Within DFT (r2SCAN), Ni on Si's site at the Si core of the basal 90° Shockley partial in SiC (space group P63mc) (4H polytype, Burgers vector 1/3⟨1-100⟩, line along ⟨11-20⟩, glide plane (0001), core structure: glide set, with the single-period reconstruction, one defect per 12.3 Å of line) is found to have a shortest interatomic distance to Ni at the core in charge state -1 of 1.90 Å, a q_Löwdin(Ni) at the dislocation core, defect charge q = -1 of 0.85 e, a Hirshfeld μ(Ni), core site, charge state -1 of 0.67 μ_B, a distance of the lowest-energy site from the dislocation core centre, charge state -1 of 1.2 Å and an excess Voronoi volume of its most stable site in the clean dislocation core, for charge state -1 of 13.2 %.